Simulation summary

Task: estimate the r²SCAN result for Ge1 Hg2 Li2 Te5 in C2.
Answer: electronic contribution to the dielectric constant from r2SCAN 8.75

Q: What does r²SCAN give for LuSc(BO3)2 in P2/c?
A: The electronic contribution to the dielectric constant from r2SCAN is 3.45.

Task: estimate the r²SCAN result for Cd1 Ge2 O6 Zn1 in R-3.
Answer: electronic contribution to the dielectric constant from r2SCAN 4.12

Q: What does r²SCAN give for lead hafnate in R3m?
A: The electronic contribution to the dielectric constant from r2SCAN is 5.31.

Q: What does r²SCAN give for cesium tellurate in P4122?
A: The electronic contribution to the dielectric constant from r2SCAN is 2.94.

Q: What does r²SCAN give for BaCeCl6 in R-3?
A: The electronic contribution to the dielectric constant from r2SCAN is 3.11.

Task: estimate the r²SCAN result for CaTa2O6 in P-31m.
Answer: electronic contribution to the dielectric constant from r2SCAN 3.97

Q: What does r²SCAN give for P2 Si3 in C2/m?
A: The electronic contribution to the dielectric constant from r2SCAN is 9.17.